First-principles data

Formula  System  Method  Remark  Height of the first electrode layer above the film's outermost cations [angstrom]  First-layer buckling of the electrode [angstrom]  Areal charge density σ of the nearer electrode half from Bader analysis [e/nm²]  Average Bader charge of the film's outermost O atoms [e]  Maximum height of the film's O atoms above its outermost cation plane [angstrom]
orthorhombic (Pca2_1) Hf0.5Zr0.5O2(001) ferroelectric capacitor with W(110) electrodes at zero bias  8 cation planes thick, ordered alloy, bcc W strained to fit the film, abrupt single-domain model, polarization counted from cubic fluorite, with 1 O added for each outermost cation at its top interface, polarized away from the top interface, at the interface that the polarization points away from  r2SCAN+rVV10  not checked against measurements  3.07  0.31  9.86  -1.19  1.86
P4mm PbTiO3(001) ferroelectric capacitor with SrO-terminated SrIrO3(001) top and bottom electrodes in short circuit  17 cation planes thick, ending in TiO2, cubic perovskite SrIrO3 strained to fit the film, abrupt single-domain model, at the interface that the polarization points away from  r2SCAN+rVV10  not checked against measurements  2.05  0.22  1.98  -1.29  0.22
a shorted capacitor of polar (Pca21) Hf0.5Zr0.5O2 (111) between Ru(0001) electrodes  6 cation planes thick, ordered alloy, hcp Ru strained to fit the film, abrupt single-domain model, polarization counted from cubic fluorite, with 1/2 O removed for each outermost cation at its top interface, polarized away from the top interface, at the interface that the polarization points away from  r2SCAN+rVV10  not checked against measurements  2.58  0.17  -2.28  -1.27  0.54
(001)-oriented polar orthorhombic Hf0.5Zr0.5O2 (space group Pca2_1) between short-circuited titanium-terminated TiN(111) electrodes  8 cation planes thick, ordered alloy, rock-salt TiN strained to fit the film, abrupt single-domain model, polarization counted from cubic fluorite, with 1/2 O added for each outermost cation at its top interface, polarized toward the top interface, at the interface that the polarization points toward  r2SCAN+rVV10  not checked against measurements; the film reconstructed here  2.71  0.10  7.97  -1.39  1.50